Simulation summary

We ran r2SCAN+rVV10 on a rearranged form of amorphous Al2O3 with F, after replacing 0.9 O per nm² by 2 F each (1.11 nm² cell) (remark: one patch of a glass that a learned potential made) and found that its vacuum level shift relative to the unmodified surface, referenced to the electrostatic potential deep in the slab is -0.02 eV.
We ran HSE06//r2SCAN+rVV10 on hydroxylated monoclinic HfO<sub>2</sub>(-111), with 2.3 terminal OH and 2.3 bridging OH per nm², after replacing 4.6 OH per nm² by Br (1.31 nm² surface cell) and found that its vacuum level shift relative to the unmodified surface, referenced to the electrostatic potential deep in the slab is 1.13 eV.
We ran rev-vdW-DF2//r2SCAN+rVV10 on hydroxylated rutile SnO2(110), with 4.7 terminal OH and 4.7 bridging OH per nm², after adsorbing 3.1 HCl per nm² (1.29 nm² surface cell) (remark: sensitive to the slab's thickness) and found that its vacuum level shift relative to the unmodified surface, referenced to the electrostatic potential deep in the slab is 0.43 eV.
When a reconstructed, initially clean β-Si<sub>3</sub>N<sub>4</sub>(0001) slab with 3 F substituted for each of 2.7 N atoms per nm² (1.50 nm² surface cell) is calculated with rev-vdW-DF2//r2SCAN+rVV10 (remark: a rebuilt layer, which a real surface needn't reach; this coverage is unstable against its neighbours, or a lower structure was missed), the vacuum level shift relative to the unmodified surface, referenced to the electrostatic potential deep in the slab is 0.80 eV.
We ran HSE06//r2SCAN+rVV10 on the reconstructed clean β-Ga<sub>2</sub>O<sub>3</sub>(010) surface after adsorption of 10.2 H/nm² (1.37 nm² surface cell) (remark: a rebuilt layer, which a real surface needn't reach) and found that its vacuum level shift relative to the unmodified surface, referenced to the electrostatic potential deep in the slab is -1.60 eV.
We ran rev-vdW-DF2//r2SCAN+rVV10 on initially bare wurtzite ZnO(10-10), after adsorbing 1.5 HF per nm² (1.34 nm² cell) and found that its vacuum level shift relative to the unmodified surface, referenced to the electrostatic potential deep in the slab is 0.56 eV.
We ran rev-vdW-DF2//r2SCAN+rVV10 on anatase TiO<sub>2</sub>(101), initially without adsorbates, modified by swapping 7.8 O per square nanometre for 2 F apiece (1.16 nm² surface cell) (remark: a rebuilt layer, which a real surface needn't reach) and found that its vacuum level shift relative to the unmodified surface, referenced to the electrostatic potential deep in the slab is 1.72 eV.
We ran rev-vdW-DF2//r2SCAN+rVV10 on a reorganized amorphous InGaZnO<sub>4</sub> surface with OH termination after HCl adsorption to a coverage of 5.2 nm⁻² (1.16 nm² surface cell) (remark: a rebuilt layer, which a real surface needn't reach; one patch of a glass that a learned potential made) and found that its vacuum level shift relative to the unmodified surface, referenced to the electrostatic potential deep in the slab is 1.48 eV.
We ran rev-vdW-DF2//r2SCAN+rVV10 on the surface obtained from hydroxylated MgO(111) (13.1 bridging OH per nm²) by 6.6 OH-to-Cl substitutions per nm² (0.92 nm² surface cell) and found that its vacuum level shift relative to the unmodified surface, referenced to the electrostatic potential deep in the slab is 3.56 eV.
When 4H-SiC(0001), with one H on each top Si atom, after adsorbing 3.1 HCl per nm² (0.98 nm² surface cell) is calculated with HSE06//r2SCAN+rVV10 (remark: a rebuilt layer, which a real surface needn't reach; on the hexagonally stacked one of this polytype's two terraces; r2SCAN+rVV10 missed its lab check on level shifts), the vacuum level shift relative to the unmodified surface, referenced to the electrostatic potential deep in the slab is 0.44 eV.
When (111)-oriented bixbyite In<sub>2</sub>O<sub>3</sub> hydroxylated to 3.4 bridging OH per nm² and then covered with 3.4 adsorbed HCl per nm² (1.78 nm² surface cell) is calculated with RPBE//r2SCAN+rVV10 (remark: a rebuilt layer, which a real surface needn't reach), the vacuum level shift relative to the unmodified surface, referenced to the electrostatic potential deep in the slab is 1.53 eV.
When the (0001) surface of AlN, three quarters of its topmost aluminum atoms capped by NH<sub>2</sub> and the remainder by NH<sub>3</sub>, following adsorption of 6.0 HF per square nanometer (1.00 nm² surface cell) is calculated with rev-vdW-DF2//r2SCAN+rVV10 (remark: the polar slab has an unscreened field), the vacuum level shift relative to the unmodified surface, referenced to the electrostatic potential deep in the slab is 0.18 eV.
When bare buckled-dimer Ge(100), p(2×2) cell, following fluorine adsorption to 9.4 × 10¹⁴ cm⁻² (1.28 nm² surface cell) is calculated with r2SCAN+rVV10 (remark: a rebuilt layer, which a real surface needn't reach; this method missed its lab check on level shifts), the vacuum level shift relative to the unmodified surface, referenced to the electrostatic potential deep in the slab is 2.32 eV.
When Si(100)-(2×1), with one H on each dimer atom, after adsorbing 5.1 HF per nm² (1.18 nm² cell) is calculated with rev-vdW-DF2//r2SCAN+rVV10 (remark: a rebuilt layer, which a real surface needn't reach; r2SCAN+rVV10 missed its lab check on level shifts), the vacuum level shift relative to the unmodified surface, referenced to the electrostatic potential deep in the slab is 0.45 eV.
We ran r2SCAN+rVV10 on a rearranged hydroxyl-terminated (OH) hexagonal La<sub>2</sub>O<sub>3</sub>(0001) slab in which Br atoms replace 2.5 OH groups per nm² (1.20 nm² surface cell) (remark: a rebuilt layer, which a real surface needn't reach) and found that its vacuum level shift relative to the unmodified surface, referenced to the electrostatic potential deep in the slab is 1.45 eV.
We ran rev-vdW-DF2//r2SCAN+rVV10 on InP (110) surface, bare before adsorption, with 20.4 × 10¹⁴ F atoms/cm² adsorbed (1.47 nm² surface cell) (remark: a rebuilt layer, which a real surface needn't reach; r2SCAN+rVV10 missed its lab check on level shifts) and found that its vacuum level shift relative to the unmodified surface, referenced to the electrostatic potential deep in the slab is 0.42 eV.